According to DFT-PBEsol, Si2CGe (space group Pm) (+2.4% axial strain along [001] at fixed cross-section) has an electronic DOS in a window of about ±0.2 eV centered on the Fermi energy of 0.108 states/eV per atom.